Calculated properties

We ran r2SCAN on tetragonal LaPtAl5 (P4/mmm, tetragonal) and found that its unscreened intraband plasma energy is 5.13 eV, its unscreened plasma energy (minimum over polarisation directions) is 3.55 eV, its position of the lowest plasmon resonance is 15.01 eV, its solar absorptance of an opaque sample is 42 %, its daylight transmittance of a 10 nm film is 24 % and its spectral width of the hyperbolic regime is 0.00 eV. We ran r2SCAN+rVV10 shifted to the HSE06 gap on monoclinic K3YU2Se6 (C2/m, monoclinic) and found that its calculated absorption edge offset above Eg is 0.00 eV, its direct optical absorption onset E_onset at 10 μm⁻¹ is 1.45 eV, its direct absorption coefficient at 589 nm is 14 per μm and its ideal solar conversion efficiency of a 0.5 micron thick PV cell without phonon-assisted absorption is 32.6 %. We ran HSE06 on cubic Ba4Bi3CuO12 (Im-3m, cubic) and found that its largest unsigned sphere-projected magnetic moment among copper sites is 0.54 μ_B. When Ti2NbAuC (P4/mmm) is calculated with r2SCAN, the modulus of the Ti atomic spin moment with SO coupling is 0.20 μ_B, the modulus of the Nb atomic spin moment with SO coupling is 0.18 μ_B and the net spin moment μS from a spin-orbit calculation is 0.99 μB per formula unit. When Pd2Te3 (R-3c) is calculated with HSE06, the calculated band gap is 0.00 eV. When tetragonal Sc5In2Al (I4/mmm, tetragonal) is calculated with r2SCAN (remark: metallic, and in good metals electrons carry most of the heat), the ratio of bulk modulus to shear modulus is 1.89, the speed of sound (longitudinal) is 5.13 km s⁻¹, the S-wave velocity VS is 2.86 km s⁻¹, the average elastic wave velocity vm is 3.18 km s⁻¹, the T_Debye is 337 K and the minimum lattice contribution to the thermal conductivity is 0.76 W/m·K. We ran r2SCAN on monoclinic GaSbF6 (C2/m, monoclinic) and found that its mean Bader charge on gallium atoms is 2.22 e, its mean Bader charge on antimony atoms is 2.36 e and its mean Bader charge on fluorine atoms is -0.76 e. We ran r2SCAN+rVV10 on rhombohedral Zr2AsTe2 (R-3m, rhombohedral) and found that its interband contribution to ε2 at 0.5 eV is 16, its interband contribution to ε2 at 0.75 eV is 13, its interband contribution to ε2 at 1 eV is 8.1, its interband contribution to ε2 at 1.25 eV is 5.1, its interband contribution to ε2 at 1.5 eV is 7.3 and its interband contribution to ε2 at 2 eV is 12. When trigonal Mn4Ge2CN (P-3m1, trigonal) is calculated with r2SCAN, the 2p orbital population per C atom (occupied states) is 3.5, the DOS-weighted average of E − EF over occupied C 2p states is -4.53 eV, the 2p orbital population per N atom (occupied states) is 4.4 and the DOS-weighted average of E − EF over occupied N 2p states is -5.39 eV. We ran r2SCAN on Cs3HfF7 (Cm) and found that its calculated minimum direct band gap is 6.38 eV and its calculated Eg (with SOC) is 6.35 eV. When tetragonal Ca5CuAg4 (P4/mmm, tetragonal) is calculated with r2SCAN, the interband contribution to ε2 at 0.5 eV is 3.0, the interband contribution to ε2 at 0.75 eV is 2.2, the interband contribution to ε2 at 1 eV is 3.1, the interband contribution to ε2 at 1.25 eV is 4.5, the interband contribution to ε2 at 1.5 eV is 6.9 and the interband contribution to ε2 at 2 eV is 7.8. When LaAg4ZnAl2 (R-3m) is calculated with r2SCAN, the formation enthalpy is -0.18 eV per atom. When tetragonal ZrZnIn2 (P4/mmm, tetragonal) is calculated with r2SCAN, the unscreened plasma frequency is 5.31 eV, the Fermi-surface rms average of vF is 9.47 ×10⁵ m/s, the product of resistivity and mean free path is 17.2 ×10⁻¹⁶ Ω m², the minimum plasma energy ħω_p is 5.29 eV, the maximum plasma frequency is 5.31 eV and the resistivity–mean free path product along the best axis is 17.0 ×10⁻¹⁶ Ω m². When orthorhombic Y5HfZn6 (Immm, orthorhombic) is calculated with r2SCAN, the single-crystal elastic constant C44 is 55.5 GPa, the single-crystal elastic constant C55 is 24.5 GPa and the single-crystal elastic constant C66 is 50.4 GPa. When orthorhombic Ba2MgBiSb (Cmc21, orthorhombic) is calculated with r2SCAN+rVV10, the single-crystal elastic constant C44 is 14.8 GPa, the single-crystal elastic constant C55 is 24.5 GPa and the single-crystal elastic constant C66 is 26.3 GPa. We ran r2SCAN+rVV10 shifted to the HSE06 gap on orthorhombic CsHoSiS4 (P212121, orthorhombic) and found that its RI at 589 nm (along a) is 2.25, its refractive index along the b axis at 589 nm is 2.21 and its n (E ∥ c, λ = 589 nm) is 2.18.